## the aqueous cleavage of the Si-N bond of Si(NH2)2-NH in the ring Si(NH2)2NH(SiH2NH) (a cluster model of silicon nitride) by F⁻, 3 further explicit waters, etchant at 1 mol/L, associative path
ωB97M-V/SMD//B3LYP-D4 results
remark: this method missed its lab check
electronic energy ΔE of the prereaction complex referenced to the free reactants: -36.3 kJ/mol
electronic energy of the first transition state (Si-F bond formation) relative to the separated reactants: -17.1 kJ/mol
relative electronic energy of the first intermediate (adduct, separated reactants = 0): -54.2 kJ/mol
electronic energy ΔE of the second TS (transfer of H) measured from the separated reactants: -35.4 kJ/mol
electronic energy of the second intermediate (adduct) relative to the isolated reactants: -51.5 kJ/mol
relative electronic energy of TS3 (Si–N scission with H transfer, separated reactants = 0): -44.9 kJ/mol

## reaction 1/2 [Ta(CH3O)5]2(g) + 5 Al(C2H5)3(g) → Ta(s) + 5 Al(C2H5)2(CH3O)(g) + 5/2 C2H4(g) + 5/2 C2H6(g)
rev-vdW-DF2 results
remark: this method missed its lab check, putting depositions too far uphill
electronic reaction energy ΔEr: 0.66 eV
Gibbs free energy of reaction at 200 °C and 1 bar partial pressure of each gas: -2.72 eV
Gibbs free energy of reaction at 300 °C and 1 bar partial pressure of each gas: -3.40 eV
Gibbs free energy of reaction at 400 °C and 1 bar partial pressure of each gas: -4.06 eV

## bond scission of adsorbed BBB that gives B2* and B* on rhodium (211)
harmonic transition-state theory on rev-vdW-DF2 results
remark: this method missed its lab check on barriers; the saddle has no imaginary mode on a rigid slab
log₁₀(k_−1/s⁻¹), reverse step, per site with θ = 1 for each reacting adsorbate, T = 300 °C: 8.3

## free-standing ZrO2 slab (parent phase: polar orthorhombic Pca21, orientation: (001), cation layers: 6), polar axis ∥ c, 1×2 cell (53 Å²), F⁻ added on the (+) face and O→F substitution on the (−) face, 1 each per cell
r²SCAN on r²SCAN+rVV10 geometries results
remark: not checked against measurements; includes the effect of the field from its faces' net charge; rough, as the bare film leaves this phase
ΔE per added surface charge pair vs. the bare slab (HF consumed, H2O released, ΔE < 0 is favorable): -1.731 eV

## wurtzite Al0.83Sc0.17N with 8.33% Gd on the cation sublattice, zero pressure, one Al36Sc8Gd4N48 SQS
r2SCAN results
remark: the same calculation in r2SCAN+rVV10 missed its lab check
basal-plane high-frequency permittivity ε∞,11, 3 ∥ c: 4.90
high-frequency dielectric constant parallel to the c axis: 5.08

## O-covered Mo(110) (0.50 ML, threefold sites, 2×1), surface Mo atom (bonded to H, O and 10 Mo, and to Cl of the adsorbate; 1.1 Å below the adsorbate-free surface's top heavy atom) beside reacted HCl (split into Cl (on Mo) and H (on Mo)), coverage 0.89 × 10¹⁴ cm⁻²
r²SCAN+rVV10 results
remark: other products may be lower
internuclear distance of the molybdenum-hydrogen bond: 2.08 Å
internuclear distance of the molybdenum-oxygen bond: 2.08 Å
smallest bond length d(Mo–Mo): 2.68 Å
length of the longest molybdenum–molybdenum bond: 3.19 Å
distance from surface Mo to the bonded Cl atom of the adsorbate: 2.49 Å

## β-phase Si3N4(0001) with surface group densities of 6.0 nm⁻² (NH2) and 6.0 nm⁻² (NH), reaction N-Si(SiCl3)Cl2* + NH3 → N-Si(SiCl3)Cl(NH2)* + HCl (co-reactant's ligand exchange; following N-H* + Si2Cl6 → N-Si(SiCl3)Cl2* + HCl; the grafted Si is bonded to one NH of the surface; SiCl3 = trichlorosilyl), surface cell area 1.50 nm²
r²SCAN+rVV10 results
remark: the saddle may be that of another motion
ZPE correction to the activation barrier, relative to the adsorbed state: -0.09 eV
zero-point energy correction to the transition-state energy relative to the separated reactants: 0.07 eV

## Al2O3 (amorphous, 7.2 surface OH per nm²), C atom (in C3H7Cl2Si; bonded to 3 H and C) of reacted Si(nPr)Cl3 (split into C3H7Cl2Si (on O) and Cl (with no bond to the surface)), coverage 0.90 × 10¹⁴ cm⁻²
PBEsol ΔSCF on r²SCAN+rVV10 geometries results
remark: its lab check passed, but had no case like this; one small patch, and a learned potential made the glass; the surface is metastable, as it has a lower form; other products may be lower
C 1s core-electron binding energy (CEBE) from the adsorbate-free substrate's vacuum level on a scale anchored to one measured line: 289.84 eV

## H-terminated Si(110) (one H per surface Si atom), etch step (*Si)(*SiH)2SiF + H2O(g) → (*SiH)2SiF(OH) + *SiH (H2O breaking the Si-Si back bond), 1.25 nm² supercell
transition-state theory on HSE06-D3(BJ)//r²SCAN+rVV10 with a CCSD(T) cluster correction results
remark: r2SCAN+rVV10 missed its lab check on barriers; a higher saddle may lie on the way
log10 of the forward rate per vacant site (s⁻¹) from the gas at a reactant partial pressure of 1 Torr and 25 °C: -18.6
log10 of the forward rate per vacant site (s⁻¹) from the gas at a reactant partial pressure of 1 Torr and 250 °C: -9.6
log10 of the forward rate per vacant site (s⁻¹) from the gas at a reactant partial pressure of 1 Torr and 600 °C: -4.7
log₁₀ of the surface reaction rate constant k (s⁻¹) from the adsorbed state at 25 °C: -12.6
log₁₀ of the surface reaction rate constant k (s⁻¹) from the adsorbed state at 250 °C: -2.6

## Sb substituting for one Si atom in the top layer of the Co/Si-terminated CoSi(100) surface
r²SCAN+rVV10 on rescaled rev-vdW-DF2 geometries results
remark: the same calculation in rev-vdW-DF2 missed its lab check on pure metals; the slab may have a lower magnetic state; the clean slab may be magnetic
Sb-on-Si defect formation energy E_f (chemical potentials: gas-phase SbH3 − 3/2 H2 for Sb, elemental solid for Si): -1.45 eV

## aqueous reaction Ge(OH)3-OH + H3PO4 (Ge-O bond cleavage), 3 extra explicit H2O, [etchant] = 1 M, associative pathway
PBE0-D3(BJ)/SMD//B3LYP-D4 results
remark: this method missed its lab check
reactant-complex free energy at 25 °C, referenced to the free reactants: 7.2 kJ/mol
first transition-state free energy with respect to infinitely separated reactants (germanium–oxygen bond formation and hydrogen transfer, 25 °C): 32.9 kJ/mol
G(first intermediate, adduct) − G(separated reactants) at 25 °C: 28.7 kJ/mol
relative Gibbs energy of the adduct INT2 (25 °C, separated reactants as zero): 25.9 kJ/mol
G_rel(TS2) at 25 °C (Ge–O bond rupture, isolated reactants = 0): 27.1 kJ/mol
G_rel of the product complex (25 °C, reference: infinitely separated reactants): 7.3 kJ/mol

## an extra Al atom in amorphous AlN, charge +3, Fermi level at mid-gap, mean over cells' lowest sites
HSE06 on r²SCAN geometries results
remark: not checked against measurements; a learned potential made the glass
dissolution energy with respect to a free Al atom: -3.96 eV